At the PBEsol level, a sheet of CuNb2Se6 shows a WF of 5.07 eV.
According to HSE06, Ca₂Pd₆Ga (001) (#12) (d_slab = 11.7 Å) has a WF of 4.85 eV.
According to HSEsol, the (110) surface of La4YCu5 (P4/mmm) (5.0 Å film) has a WF of 2.76 eV.
At the LDA level, the (10-10) surface of NiAs-type AlP (P63/mmc) (12.4 Å film) shows a WF of 5.74 eV.
At the optB88-vdW level, Ca₃ZnAl₃Ge₂ (10-10) (#189) (d_slab = 6.0 Å) shows a WF of 3.29 eV.
At the rVV10 level, a two-dimensional crystal of HfPtSe₂Te₂ (#8) (N = 2 layers) (remark: doubtful) shows a WF of 5.01 eV.
According to PBEsol, a (001) thin film of WPd₄ (approximately 8 Å thick, with Pt on the outermost Pd sites) has a WF of 5.41 eV.
At the rev-vdW-DF2 level, a (111) thin film of YSn₃ (approximately 11 Å thick, with Pb on the outermost Sn sites) shows a WF of 3.95 eV.
At the HSE06 level, a (10-11) thin film of MgPd₆Ga₈ (film thickness ~12 Å, plane indexed on the ordered lattice) shows a WF of 4.45 eV.
At the LDA level, Co₃AgCu₃ (11-20) (#160) (d_slab = 3.8 Å) shows a WF of 4.37 eV.
At the r2SCAN level, the (010) surface of Pd5Zn6 (C2/m) (12.8 Å film) shows a WF of 4.51 eV.
According to PBEsol, a (110) thin film of GdCu (approximately 12 Å thick, with In on the outermost Cu sites) has a WF of 3.45 eV.
At the HSE06 level, Pb₄SnTe₅ (100) (#139) (d_slab = 6.8 Å) (remark: doubtful) shows a WF of 4.22 eV.
At the r2SCAN level, La₂Ni₂Ga (100) (#127) (d_slab = 3.6 Å) shows a WF of 2.35 eV.
At the PBEsol level, VWSn (101) (#139) (d_slab = 9.4 Å) shows a WF of 4.00 eV.
According to HSE06, Sc₂ZrN₃ (11-20) (#164) (d_slab = 9.5 Å) has a WF of 2.20 eV.